DFT results

formula & space group & system & theory & result \\
\hline
WMoS4 & - & sheet, +0.75% biaxial strain in its plane & GGA-PBEsol & ionization energy 5.90 eV \\
Pt3PdGeSi3 & #6 & biaxially strained by +3% in the (010) plane, cell otherwise fixed & GGA-PBEsol & calculated E_gap 0.00 eV \\
ZrW3Si4 & #25 & - & GGA-PBEsol & maximum distance from W to its first-shell neighbors 2.655 Å \\
Nb2ZrTiO8 & Pmm2 & - & GGA-PBEsol & formation enthalpy -2.86 eV/atom \\